## (010)-oriented In2GaP2Sb surface (Cm, monoclinic), 8.4 Å film
HSE12s results
remark: doubtful: it includes the strain energy of another functional's geometry
surface energy: 0.5 J m-2